DFT results

formula  symmetry  system  method  remark  result
LuHBr₂  #194  -  vdW-DF-C09  -  harmonic average of the effective mass of holes over crystal directions 1.028 m0
ordered Cd₀.₇₅Mg₀.₂₅Se  #160  -  DFT-PBEsol  -  harmonic average of the effective mass of holes over crystal directions 0.220 m0
LiNaB₂C₂  #187  (2,2) superlattice  mBJ  -  harmonic average of the effective mass of holes over crystal directions 1.478 m0
NaLiPbGeBr3Cl3  R3  1 + 1 superlattice  DFT-PBEsol  -  harmonic average of the effective mass of holes over crystal directions 1.016 m0
Ti2Ru3Bi2  R3m  -  DFT-PBEsol  doubtful: the gap is so narrow that the bands may be inverted  harmonic average of the effective mass of holes over crystal directions 0.593 m0
VBi₂SbO₈  #13  (2,2) superlattice  DFT-PBEsol  -  harmonic average of the effective mass of holes over crystal directions 1.704 m0
Cd₂Ag₂RbCsSe₄  #115  (1,1) superlattice  DFT (LDA)  -  harmonic average of the effective mass of holes over crystal directions 1.153 m0
Cu₂ScLaCa₂Se₆  #2  (2,2) superlattice  DFT-PBEsol  doubtful  harmonic average of the effective mass of holes over crystal directions 0.767 m0
GdLuO3  P-3m1  2 + 2 superlattice  DFT-PBEsol  -  harmonic average of the effective mass of holes over crystal directions 0.962 m0; maximum site-projected spin moment 6.773 μB
Li₂SiS₃  #9  -  DFT-r2SCAN  doubtful  harmonic average of the effective mass of holes over crystal directions 2.095 m0
Hf₂SiGeO₈  #13  (2,2) superlattice  DFT-HSE06  doubtful  harmonic average of the effective mass of holes over crystal directions 2.419 m0
Ba2HFI2  P-4m2  1 + 1 superlattice  DFT-PBEsol  doubtful  harmonic average of the effective mass of holes over crystal directions 1.994 m0